Calculated properties

DFT (PBEsol) run on Cu3Au-type Cu3Pt, point defect W_Pt, 1-in-8 replacement finished: substitution energy E_sub = 2.44 eV
r2SCAN+rVV10 run on ZrP2S6 (space group #84), point defect C_P, 1-in-8 replacement finished: substitution energy E_sub = 2.74 eV
DFT (r2SCAN) run on Y6SbP2Se3 (space group P-1), Cl substituting for P, 1 in 6 finished: substitution energy E_sub = 1.13 eV
PET-OMat-S (machine-learned potential) run on AlWNb2C2 (space group #186), point defect In_Al, 1-in-8 replacement finished: substitution energy E_sub = 0.74 eV
hybrid DFT (HSE06) run on potassium germanium chloride (space group #11), point defect Ga_Ge, 1-in-6 replacement finished: substitution energy E_sub = 0.09 eV
r2SCAN-L run on CaLaPd5P2 (space group P4/mmm), Y substituting for La, 1 in 4 (remark: doubtful: it includes the strain energy of another functional's geometry) finished: substitution energy E_sub = 0.30 eV
OFR2 run on InAg2Au (space group #123), point defect Pb_In, 1-in-8 replacement (remark: doubtful: it includes the strain energy of another functional's geometry) finished: substitution energy E_sub = 0.68 eV
hybrid DFT (HSE06) run on brownmillerite dicalcium aluminate, point defect Zr_Al (4-fold site), 1-in-8 replacement (remark: doubtful: it includes the strain energy of another functional's geometry) finished: substitution energy E_sub = 2.00 eV